First-principles data

DFT-r2SCAN gives Al3IrTa2 (P6_3/mmc, no. 194) a density of states within about 0.4 eV of the Fermi level of 0.486 states/eV per atom.

DFT-r2SCAN gives NbRuIrCo (Pmmm) (at 3 GPa) a lowest optical phonon at the zone centre (negative if imaginary) of 146.3 cm⁻¹.